Computed values

r²SCAN+D3(BJ) gives Ca$_4$MgZnP$_2$As$_2$ [#8] (remark: doubtful: it includes the strain energy of another functional's geometry) an enthalpy of formation of -1.23 eV/atom. HSE06 gives Cu2ZnSiS2Te2 [C2] (+1.5% biaxial strain in the (001) plane, other dimensions held) (remark: without LO-TO splitting) a highest phonon wavenumber at q = 0 (without LO–TO splitting) of 463 cm⁻¹.